We ran rev-vdW-DF2 on Hf(HN(CH₃)₂)(NH₂) on the Hf/N-terminated HfN(100) surface (remark: the program warned about an electronic state) and found that its shortest Hf-N distance (adsorbate Hf, surface N) is 2.12 Å, its shortest bond from adsorbate Hf to surface Hf is 3.11 Å, its shortest N-Hf distance (adsorbate N, surface Hf) is 2.30 Å, its longest intra-adsorbate Hf-N bond length is 2.34 Å and its C–N bond length in the adsorbate is 1.48 Å. When Hf(OEt)4 adsorbed on bare TiN(100) (adsorbed without dissociation, 0.56/nm²) is calculated with vdW-DF2, the shortest adsorbate–surface Hf–N distance is 2.01 Å. When HfCl₄ adsorbed at the a-Si₃N₄ surface with 4.3 nm⁻² NH₂ and 4.3 nm⁻² NH (adsorbed without dissociation, 0.86/nm²) is calculated with r2SCAN+rVV10 (remark: one small patch, and a learned potential made the glass; the surface is metastable, as it has a lower form), the shortest adsorbate–surface Hf–N distance is 2.32 Å, the N-H(surf)···Cl hydrogen bond length (shortest, H···Cl) is 2.37 Å and the maximum change in Hf–Cl bond length upon adsorption is 0.151 Å.